Compound, Space group, Case, Method, Remark, Result
NiSi, "Pnma, No. 62", "Li diffusion via vacancies, on Si's site, paired with a vacancy of Si, axes b < a < c", r2SCAN, this method missed its lab check, activation energy of diffusion at a fixed vacancy concentration 1.29 eV
gas-phase ion-pair formation e⁻ + ScCl3(NHMe2) → ScCl2(NHMe2)⁺ + Cl⁻ + e⁻, -, -, ωB97M-V//ωB97X-D3(BJ), not checked against measurements, thermochemical threshold energy at 0 K 7.75 eV
the reaction Ir(CO)4* → Ir(CO)3* + CO* on Ir(111), -, -, harmonic transition-state theory on optB88-vdW//rev-vdW-DF2, the same calculation in rev-vdW-DF2 missed its lab check on barriers, "log10 of the backward rate constant in s⁻¹ (300 °C, per site at unit coverages) 4.6"
gas-phase dissociative ionization e⁻ + SnCl4(thf) → SnCl4 + THF⁺ + 2 e⁻, -, thf: tetrahydrofuran, PBE0-D3(BJ)//ωB97X-D3(BJ), not checked against measurements, thermochemical threshold energy at 0 K 9.56 eV
an isolated pair of neutral N and Hg atoms, -, "lowest electronic state found, relative to the separate atoms", scalar-relativistic Hartree-Fock, not checked against measurements, interaction energy (1.8 Å apart) 2.784 eV; interaction energy (2 Å apart) 1.573 eV; interaction energy (2.2 Å apart) 1.000 eV; interaction energy (2.4 Å apart) 0.646 eV
appearance of S⁺ from gaseous CoS2 under electron impact (co-products: CoS + 2 e⁻), -, -, ωB97M-V//ωB97X-D3(BJ), not checked against measurements; a ground state's spin is unsure, thermochemical threshold energy at 0 K 12.95 eV
"H_i defect in amorphous Ga-Zn oxide, cation ratio Ga:Zn = 1:2", -, "Fermi level at the conduction band minimum, against ½H2", r2SCAN, a learned potential made the glass; not checked against measurements, "standard deviation over samples of the formation energy at the most stable site (charge +1) 0.21 eV; standard deviation over samples of the formation energy at the most stable site (charge -1, counting only the hydride at -1) 0.28 eV"
interstitial F at the Σ3 (112)[1-10] symmetric tilt grain boundary in L12 Al3Sc, -, "most stable interstitial site, one solute atom per 1.64 nm²", r2SCAN, not checked against measurements, segregation energy from an interstitial site in bulk Al3Sc (negative if bound) -1.14 eV
one W atom on free-standing pristine monolayer 1H-WSe2, -, -, r²SCAN+rVV10, not checked against measurements; a trap on the path costs more to leave; assumes that the spin changes freely, barrier to pass through the sheet from where it lands 0.46 eV
a-Al2O3 slab with 7.2 surface OH per nm², -, "reaction Mo(CO)6 → Mo(CO)5* + CO at a full inhibitor layer of butylamine (bound by BuNH2 + OH* → C4H10N* + H2O; 3.6 per nm²), less one molecule per cell,, 1.11 nm² cell", r²SCAN+rVV10, an unconfirmed saddle; one patch of a glass that a learned potential made; the slab has a lower form, reacting Mo-O distance at the transition state 2.70 Å; reacting Mo-C distance at the transition state 2.89 Å
decomposition of surface-bound SiF4 to surface-bound SiF3 and F on Mo(110) with 14.3 coadsorbed Si atoms per nm², -, 1.12 nm² cell, harmonic transition-state theory on r²SCAN+rVV10//rev-vdW-DF2, the same calculation in rev-vdW-DF2 missed its lab check on clean surfaces' barriers, "log10 of the forward rate constant in s⁻¹ (200 °C) 1.2; log10 of the forward rate constant in s⁻¹ (300 °C) 3.0; log10 of the forward rate constant in s⁻¹ (400 °C) 4.3; log10 of the backward rate constant in s⁻¹ (300 °C, per site at unit coverages) 0.5; log10 of the reaction probability per collision from the gas (300 °C) -9.8"
As2Se3, C2/m, "interstitial Ru, with the pure elements as reservoirs", r²SCAN+rVV10 with HSE06 band edges, a lower state may be missing; not checked against measurements, formation energy with Fermi level in mid gap 0.74 eV; most stable charge with Fermi level in mid gap 0.00 e
an O vacancy in amorphous In-Ga-Zn oxide (In:Ga:Zn = 2:1:1), -, -, r2SCAN, a learned potential made the glass; not checked against measurements, "standard deviation over sites of the lowest single-hop barrier (charge +2, the vacancy moves) 0.27 eV"
polar Pca2₁ HfO2 containing Mg on 3.12% of cation sites together with compensating O-site vacancies on 1.56% of O sites, -, "stress-free, one quasi-random Hf31MgO63 cell, single domain, axis 1 the long one and 3 along the polarization as counted from fluorite", HSE06, not checked against measurements, "piezoelectric constant d33 -1.4 pm/V; piezoelectric constant d31 -3.9 pm/V; piezoelectric constant d32 -1.7 pm/V; piezoelectric constant d15 -3.8 pm/V; piezoelectric constant d24 5.5 pm/V; piezoelectric constant d33,f of a clamped film (along c) -2.92 pm/V"
baddeleyite (ZrO2), -, "H–Sr defect pair (H_i–Sr_Zr), charge -1, C1 symmetry, local vibrational mode: the 2nd highest of 2, a bend or wag of H across its bond to O", HSE06 at r²SCAN's lattice, the structure may be metastable in r2SCAN, harmonic wavenumber 1096 cm-1
a-InGaZnO4 (cooling rate 270 K/ps), -, "O atom (bonded to 3 In and 1 Zn; 3.22 Å from the defect) at an O vacancy (charge 0; the missing O was bonded to 1 In, 1 Ga and 2 Zn; nearest metals Ga at 1.5 Å, Zn at 1.8 Å, In at 2.3 Å, Zn at 2.6 Å and Ga at 3.4 Å)", r2SCAN, not checked against measurements; a learned potential made the glass; the structure isn't a minimum in HSE06; includes a lasting rearrangement of the glass; with the core hole its sign may differ, initial-state O 1s binding-energy shift (relative to its element's mean in the defect-free film) -0.32 eV; initial-state O 1s binding-energy shift (relative to the same atom without the defect) 0.06 eV